With DFT (r2SCAN), we obtain for an ultrathin sheet of monoclinic W4NbS8Se2 (Cm, #8) (1L) a density of electronic states g(E) within roughly 0.2 eV on either side of the Fermi level of 0.238 states/eV per atom.

With DFT (LDA), we obtain for a (010) thin film of TlF (≈9-Å-thick layer) an E_vac − E_CBM of 3.1 eV.